Calculated properties

With r2SCAN+rVV10, we obtain for chalcopyrite LiGaSe2 an enthalpy of formation of -1.0 eV atom⁻¹. Calculations on NaMo2O6 (Fm-3m) with r²SCAN yield a density of 4.62 g/cm3, a ΔE vs. competing phases of 34 meV per atom, a crystal binding energy relative to isolated atoms of 5.40 eV atom⁻¹ and a density of states at the Fermi level of 0.16 per eV per atom. With r²SCAN, we obtain for ThCoAsN (P4/nmm) a density of 9.23 g/cm3, a ΔE vs. competing phases of -68 meV per atom, a crystal binding energy relative to isolated atoms of 5.81 eV atom⁻¹ and a density of states at the Fermi level of 0.25 per eV per atom. Calculations on Ag3S8 (R-3) with a learned potential, on a structure that the potential relaxed and DFT didn't yield a volume after relaxation with a machine-learning interatomic potential instead of DFT of 19.71 Å3/atom, an energy of formation ΔEf from a machine-learned interatomic potential at the geometry optimized with that potential rather than DFT of 0.115 eV atom⁻¹ and an energy relative to competing phases from a machine-learning potential, on a geometry optimized with the potential but not with DFT of 145 meV per atom. Calculations on NaAcS2 (R-3m) with r2SCAN+rVV10 yield an enthalpy of formation of -2.1 eV atom⁻¹. With GGA-PBEsol, we obtain for Ba2LaGaO5 (Ima2) (temperature: 300) a phonon thermal conductivity κph in the best heat-conducting direction at room temperature (Boltzmann transport, PBEsol functional) of 1.31 W/mK, a PBEsol-BTE mean phonon thermal conductivity at room temperature neglecting phonon-isotope scattering of 1.21 W/mK, a four-phonon scattering fraction for heat-carrying phonons at room temperature (BTE, PBEsol) of 13 % and a MFP above which phonons contribute half of κL at room temperature from the Boltzmann transport equation with PBEsol of 8.4 nm. With Boltzmann equation in PET-MAD, on a structure that the potential relaxed and DFT didn't, we obtain for SrPtRh2O6 (C2/m) (temperature: 300) an isotropic average of the lattice thermal conductivity κl at room temperature from MLP-based BTE calculations of 17.51 W/mK, a lattice thermal conductivity (LTC) along the highest-LTC direction, MLFF-based BTE, 300 K of 26.83 W/mK, a lowest directional lattice thermal conductivity at room temperature from the Boltzmann transport equation with a machine-learning interatomic potential of 4.33 W/mK, a κL,max/κL,min at room temperature (MLIP, BTE) of 6.19, a κL,avg (300 K, isotopically pure, BTE, MLIP) of 17.60 W/mK and a phonon ⟨Γ/ω⟩ at room temperature (MLIP, BTE) of 0.6 %. Calculations on NaPtSi (Pnma) with r2SCAN+rVV10, for the best-conducting or the mean polarisation yield a lowest plasmon energy (best-conducting or mean polarization) of 17.55 eV. With r²SCAN, we obtain for K5Pd2As2 (Cmcm) a signed spin polarisation of the current (majority +, minority −) of 0.0 % and a plasma frequency anisotropy ωp,max/ωp,mid of 3.2. Calculations on Sr2MoO5 (P4mm) with r²SCAN yield a density of 4.49 g/cm3, a ΔE vs. competing phases of 157 meV per atom and a crystal binding energy relative to isolated atoms of 5.61 eV atom⁻¹. With r2SCAN+rVV10, we obtain for Ti2(CN2)N2 (P-3m1) an atomic volume of 10 Å3/atom. Calculations on ScNi2GaAl4 (I4/mmm) with phonons alone in PBEsol, at 300 K yield an electron mean free path at room temperature of 12.0 nm. Calculations on AlSF (P-6m2) with GGA-PBE yield a magnetic moment of 0.0 μ_B/atom. Calculations on NaVF6 (P312) with r²SCAN (remark: without LO-TO splitting) yield a maximum zone-center phonon frequency (no LO-TO splitting) of 674 1/cm. Calculations on Lu2YS4 (Cmmm) with r²SCAN yield an atomic volume of 22 Å3/atom. Calculations on Li2CdSnS4 (Pmn21) with r2SCAN+rVV10 yield an electron density-of-states effective mass of 0.29 m₀, a minimum directional electron effective mass of 0.24 m₀, an electron effective mass in the heaviest direction of 0.35 m₀, an energy of the next band above the CBM at the same k-point, relative to the CBM of 0.65 eV, a hole DOS mass of 2.22 m₀ and a hole effective mass in the lightest direction of 1.27 m₀.